{"formula": "Nb2Ti3C2N3", "sg": "I4/mmm, #139", "case": "phosphorus atom occupying a nitrogen lattice site (PN) (next to 2 Nb and 4 Ti), site fraction 1/15", "xc": "vdW-DF2", "remark": "doubtful: it includes the strain energy of another functional's geometry", "substitutional energy [eV]": 2.63}
{"formula": "NbTaHfC3", "sg": "P4mm, #99", "case": "titanium atom occupying a tantalum lattice site (TiTa) (site 2 of 2), site fraction 1/8", "xc": "GGA-PBEsol", "substitutional energy [eV]": -0.66}
{"formula": "KNCO", "sg": "R3m, #160", "case": "silicon atom occupying a nitrogen lattice site (SiN), site fraction 1/16", "xc": "PET-OMat-S (machine-learned potential)", "substitutional energy [eV]": 4.20}
{"formula": "Zn2NbHf", "sg": "P4/mmm, #123", "case": "tantalum atom occupying a hafnium lattice site (TaHf), site fraction 1/8", "xc": "r²SCAN+SOC", "remark": "doubtful: it includes the strain energy of another functional's geometry", "substitutional energy [eV]": 0.37}
{"formula": "Ruddlesden-Popper Ba2ZrO4", "sg": "I4/mmm", "case": "Zn substituting for Zr, 1 in 5", "xc": "GGA-PBEsol", "substitutional energy [eV]": 9.48}
{"formula": "MnCN2 (manganese carbodiimide)", "sg": "R-3m, #166", "case": "oxygen atom occupying a nitrogen lattice site (ON), site fraction 1/16", "xc": "OFR2", "remark": "doubtful: it includes the strain energy of another functional's geometry", "substitutional energy [eV]": 0.01}
{"formula": "Y4AsSb3", "sg": "Cmmm, #65", "case": "silicon atom occupying an arsenic lattice site (SiAs), site fraction 1/4", "xc": "GGA-PBEsol", "substitutional energy [eV]": 1.99}
{"formula": "PbSi3", "sg": "P-4m2, #115", "case": "aluminum atom occupying a lead lattice site (AlPb), site fraction 1/8", "xc": "r²SCAN", "substitutional energy [eV]": -0.56}
{"formula": "CrCoCu2O4", "sg": "C2/m, #12", "case": "gallium atom occupying a chromium lattice site (GaCr), site fraction 1/4", "xc": "r²SCAN", "substitutional energy [eV]": 1.10}
{"formula": "Mo3NbS4Se4", "sg": "Pmm2, #25", "case": "tellurium atom occupying a selenium lattice site (TeSe) (next to 3 Mo), site fraction 1/8", "xc": "rev-vdW-DF2", "remark": "doubtful: it includes the strain energy of another functional's geometry", "substitutional energy [eV]": 0.59}
{"formula": "TaHf2TiSe8", "sg": "P2/m, #10", "case": "vanadium atom occupying a hafnium lattice site (site 1 of 2), site fraction 1/4", "xc": "r²SCAN+D3(BJ)-ATM", "remark": "doubtful: it includes the strain energy of another functional's geometry", "substitutional energy [eV]": 2.17}
{"formula": "Ag5Sc", "sg": "P4/mmm, #123", "case": "copper atom occupying a silver lattice site (CuAg) (next to 10 Ag), site fraction 1/20", "xc": "r²SCAN", "substitutional energy [eV]": 0.40}
{"formula": "PdAgTl2Cl6", "sg": "Fm-3m", "case": "Sn substituting for Tl, 1 in 8", "xc": "PET-OMAD-S (machine-learned potential)", "substitutional energy [eV]": 0.63}
{"formula": "orthorhombic copper germanium selenide", "case": "chlorine atom occupying a selenium lattice site (ClSe) (next to 3 Cu and 1 Ge), site fraction 1/15", "xc": "MACE-MPA-0 (machine-learned potential)", "substitutional energy [eV]": -0.16}
{"formula": "Ti3V2CrC6", "sg": "C2/m", "case": "Sc substituting for Ti (site 1 of 2), 1 in 6", "xc": "GGA-PBEsol", "substitutional energy [eV]": 0.87}
{"formula": "VLi3OF5", "sg": "P1, #1", "case": "iron atom occupying a vanadium lattice site (Fe_{V}), site fraction 1/4", "xc": "r²SCAN", "substitutional energy [eV]": 4.50}